Simulation summary

## amorphous Si3N4 with 4.3 NH2 and 4.3 NH per nm², reaction [C4H11N]* + HfCl4 → [C4H11N]·HfCl4 at a full inhibitor layer of butylamine (bound by BuNH2 → C4H11N*; 1.7 per nm²), less one molecule per cell,, 1.16 nm² cell, gas at 10 Pa
transition-state theory on optB88-vdW//r2SCAN+rVV10 results
remark: not checked against measurements; its edge-sharing tetrahedra may be unusually reactive; one patch of a glass that a learned potential made; the reference layer relaxed to a lower form; the slab has a lower form; with estimated vibrations
log10 of the net rate per site in s⁻¹ at 150 °C, ignoring competing reactions: -19.7
log10 of the net rate per site in s⁻¹ at 250 °C, ignoring competing reactions: -11.9
log10 of the net rate per site in s⁻¹ at 350 °C, ignoring competing reactions: -6.7

## amorphous In-Ga-Zn-O (In:Ga:Zn = 1:1:2), O atom (bonded to 1 In and 3 Zn; 3.29 Å from the defect) at an O vacancy holding one H (charge -1; as H on metal; the missing O was bonded to 1 Ga and 2 Zn; nearest metals Ga at 1.8 Å, Zn at 2.0 Å, Zn at 2.6 Å, Zn at 3.2 Å and Zn at 3.7 Å)
LAK on r2SCAN geometries results
remark: such values missed their lab check; a learned potential made the glass; it may ionize in a larger cell; metals trap two of the electrons, and in HSE06 such forms are almost never as stable as charge +1; includes a lasting rearrangement of the glass
¹⁷O quadrupole coupling C_Q (eQV_zz/h): 1.89 MHz

## 1,3-cyclohexadiene on Ru(0001), 1.02 nm² cell, chd: 1,3-cyclohexadiene
RPBE//rev-vdW-DF2 results
remark: not checked against measurements; at best metastable in rev-vdW-DF2
average adsorption energy per adsorbate at a coverage of 1.0 nm⁻² (negative if bound): -0.72 eV

## N-decorated O vacancy near the interface of amorphous SiO$_{2}$ on amorphous InGaZnO$_{4}$, 0.3 Å deep in a-SiO$_{2}$, measured from interface 1
r2SCAN results
remark: one site in one model; a metastable level in HSE06; includes a wider rearrangement of the stack; the same calculation in HSE06 missed its lab check
thermodynamic transition level ε(+3/+2) relative to the valence band maximum of amorphous InGaZnO$_{4}$: 1.13 eV
thermodynamic transition level ε(+2/+1) relative to the valence band maximum of amorphous InGaZnO$_{4}$: 0.48 eV
thermodynamic transition level ε(+1/0) relative to the valence band maximum of amorphous InGaZnO$_{4}$: 1.02 eV
thermodynamic transition level ε(0/-1) relative to the valence band maximum of amorphous InGaZnO$_{4}$: 1.33 eV